Computed values

Within r2SCAN, Fe3Co3RhAs in R-3m is found to have a maximum local moment m_max of 3.20 μ_B, a saturation magnetization of 1.86 T, an absolute value of the spin polarization at E_F of 49 % and an energy of the lowest non-ferromagnetic order relative to the ferromagnetic state of 237 meV per magnetic atom.
LiFe(AsO4)(OH) in P-1 was studied in r2SCAN+U, where its maximum local moment m_max equals 4.06 μ_B, its saturation magnetization equals 0.00 T and its energy of the lowest non-ferromagnetic order relative to the ferromagnetic state equals -46 meV per magnetic atom.
Within r2SCAN+rVV10, KNi2BeAs in I4/mmm is found to have a maximum local moment m_max of 0.24 μ_B, a saturation magnetization of 0.08 T and an absolute value of the spin polarization at E_F of 23 %.
CuMgF4 in I41md was studied in r2SCAN, where its maximum local moment m_max equals 0.78 μ_B, its saturation magnetization equals 0.00 T and its energy of the lowest non-ferromagnetic order relative to the ferromagnetic state equals -2.9 meV per magnetic atom.
MnZrBr6 in P-31c was studied in r2SCAN+U+rVV10, where its maximum local moment m_max equals 4.55 μ_B, its saturation magnetization equals 0.00 T and its energy of the lowest non-ferromagnetic order relative to the ferromagnetic state equals -1 meV per magnetic atom.
Cs2CuO3 in Cmcm was studied in r2SCAN+rVV10, where its maximum local moment m_max equals 0.61 μ_B, its saturation magnetization equals 0.00 T and its energy of the lowest non-ferromagnetic order relative to the ferromagnetic state equals -40 meV per magnetic atom.
AgMnFeO4 in P2/c was studied in r2SCAN+U, where its maximum local moment m_max equals 3.97 μ_B, its saturation magnetization equals 0.00 T and its energy of the lowest non-ferromagnetic order relative to the ferromagnetic state equals -24 meV per magnetic atom.
Within r2SCAN, BaMnSbP in P4/nmm is found to have a maximum local moment m_max of 3.92 μ_B, a saturation magnetization of 0.00 T, an absolute value of the spin polarization at E_F of 0.0 % and an energy of the lowest non-ferromagnetic order relative to the ferromagnetic state of -399 meV per magnetic atom.
Within r2SCAN, YbRhAs in P-62m is found to have a maximum local moment m_max of 0.33 μ_B, a saturation magnetization of 0.00 T, an absolute value of the spin polarization at E_F of 0.0 % and an energy of the lowest non-ferromagnetic order relative to the ferromagnetic state of -1.8 meV per magnetic atom.
Mn2TiSn in Fm-3m was studied in r2SCAN+rVV10, where its maximum local moment m_max equals 3.42 μ_B, its saturation magnetization equals 0.92 T and its absolute value of the spin polarization at E_F equals 34 %.
Zr6TiFe14Co8 in Fm-3m was studied in r2SCAN, where its maximum local moment m_max equals 2.67 μ_B, its saturation magnetization equals 1.15 T and its absolute value of the spin polarization at E_F equals 52 %.
CeNi5Sn3 in Cmcm was studied in r2SCAN, where its maximum local moment m_max equals 0.95 μ_B, its saturation magnetization equals 0.00 T, its absolute value of the spin polarization at E_F equals 0.0 % and its energy of the lowest non-ferromagnetic order relative to the ferromagnetic state equals -31 meV per magnetic atom.